First-principles data

crystal & symmetry & case & theory & result \\
\hline
AlInN$_{3}$Sc(11$\bar{2}$0) surface & P3m1, trigonal & 9.4 Å thick film & PBE & ionization energy 4.0 eV \\
Mg2SnSiN4 & I-4 & neutral Mg vacancy (site 1 of 2), 32-atom cell & PBEsol & average nearest-neighbor outward relaxation at the defect site 0.186 Å; maximum displacement of a host atom from its unrelaxed position 0.188 Å \\